Task: estimate the DFT (PBEsol) result for the band of the O-C stretch of CH3 bonded to O (the 3rd highest in wavenumber of 3 such; one mode per cell) at the reacting site before the step O-Hf(OMe)3* → O-HfH(OMe)2* + H2C=O (earlier: Hf(OMe)4 monomer binds at O-H and loses OMe as MeOH) on α-cristobalite SiO2(101) surface with 4.9 single silanol groups per nm² (1.6 nm² cell).
Answer: average interatomic distance in the bonds that stretch 1.422 Å